Simulation summary

Sb in place of Si at the metastable (non-ground-state) coincidence interface of tetragonal MoSi2(110) with O-terminated α-quartz SiO2(0001), Si replaced by a solute atom 0.5 Å from the interface, coverage one solute per 1.59 nm², 9 and 7 surface cells matched, relative rotation 19°, SiO2 strained 4.4% and 4% by r²SCAN (remark: not checked against measurements; an idealized interface, with no sites tried inside the SiO2; the partner has distorted; the clean interface may be only metastable; the host has moments that may be an artifact; the solute relaxes over 1 Å off that site) => segregation energy from a substitutional site in bulk MoSi2 (negative if bound) -1.43 eV
Co substituting for Mo at the coincidence interface of tetragonal MoSi2(110) with Ti-terminated TiN(111), area per solute 0.71 nm², supercell with 4:9 surface cells, rotation angle 0.1°, in-plane strains in TiN of 0.9% and 0.6% by GGA-PBEsol (remark: not checked against measurements; an idealized interface, with no sites tried inside the TiN) => segregation energy from a substitutional site in bulk MoSi2 (negative if bound) (most stable site) -1.93 eV
Cu substituting for Si at the (114)[1-10] symmetric tilt grain boundary in C11b MoSi2, substituting on the most open Si site, one solute atom per 0.81 nm² by r²SCAN (remark: not checked against measurements) => segregation energy from a substitutional site in bulk MoSi2 (negative if bound) -0.49 eV